Computed values

- Bi4MgTe7 in P-3m1: Boltzmann equation in r2SCAN+rVV10 off-diagonal share of the lattice thermal conductivity at 300 K from r2SCAN Boltzmann transport 8.75 %, lattice thermal conductivity anisotropy ratio κ_max/κ_min at 300 K (BTE, r2SCAN) 3.66, lowest principal lattice thermal conductivity at 300 K from the phonon Boltzmann equation with r2SCAN force constants 0.49 W m-1 K-1, r2SCAN Boltzmann-equation mean phonon linewidth relative to frequency at 300 K 2.95 %, average κ_L at 300 K (BTE, r2SCAN) 1.37 W m-1 K-1
- YSbSe3 in R3m, No. 160: Boltzmann equation in r2SCAN+rVV10 off-diagonal share of the lattice thermal conductivity at 300 K from r2SCAN Boltzmann transport 4.93 %, r2SCAN Boltzmann-equation mean phonon linewidth relative to frequency at 300 K 2.72 %
- Nd2Pd2O5 in P42/m: Boltzmann equation in r2SCAN off-diagonal share of the lattice thermal conductivity at 300 K from r2SCAN Boltzmann transport 4.04 %, maximum-to-minimum directional phonon thermal conductivity ratio at 300 K from the r²SCAN functional 1.42, lowest directional κ_L at 300 K (r2SCAN) 6.77 W m-1 K-1, average frequency-normalised phonon broadening at 300 K at the r2SCAN level 1.1 %, average κ_L at 300 K (BTE, r2SCAN) 7.72 W m-1 K-1
- Te2SO7 in Pmn21: Boltzmann equation in r2SCAN+rVV10 off-diagonal share of the lattice thermal conductivity at 300 K from r2SCAN Boltzmann transport 15.00 %, κ_lat anisotropy (most conductive over least conductive direction) at T = 300 K in r2SCAN with a dispersion correction 1.39, lowest principal lattice thermal conductivity at 300 K from the phonon Boltzmann equation with r2SCAN force constants 1.50 W m-1 K-1, mean phonon Γ/ω (r2SCAN+vdW, 300 K) 3.2 %, average κ_L at 300 K (BTE, r2SCAN) 1.73 W m-1 K-1